DFT results

Task: estimate the PET-OMat-S (machine-learned potential) result for LaCoSi (No. 129).
Answer: volume 20 Å³/atom